Simulation summary

At the MACE-MPA-0 (machine-learned potential) level, Ba2YZrO6 (C2/m) shows a volume of 16.4 Å3/atom.
At the r²SCAN+rVV10 level, PdTa2Te5Se (Cm) shows a formation energy per atom of -0.45 eV atom⁻¹.
According to PBEsol, MnRu3Al2 (P4/mmm) (remark: not the ground state) has a lattice parameter along the a axis of 2.951 Å, a unit-cell edge length c of 8.945 Å, a ρ of 8.785 g/cm³ and an average nearest-neighbour interatomic distance of 2.546 Å.
At the PBE level, CaCr2Ga9 (P6/mmm) shows a volume of 17.4 Å3/atom.
According to PBEsol, In5Ga2As2Sb5 (R3m) (at 2 GPa) has a volume of 29.9 Å3/atom.
According to r²SCAN, SrVF6 (R-3m) (remark: doubtful: it includes the strain energy of another functional's geometry) has a formation energy per atom of -3.60 eV atom⁻¹.
At the r²SCAN level, HgIn4Sb4Se (R3m) (-0.8% uniaxial strain along [11-20]) shows a strain energy per atom of 0.367 meV atom⁻¹ and a uniaxial tensile stress (negative in compression) of -0.437 GPa.
According to r²SCAN, HfCr4Zn3 (P4/mmm) (fixed HfCr4Al3 cell) has a net magnetic moment μ of 1.60 μ_B/atom.